1. Cu4In2Al2S6TeSe (P1): DFT-PBEsol energy relative to the composition-weighted average of Cu2InAlS3Se and Cu2InAlS3Te in their P1 forms 2.861 meV per atom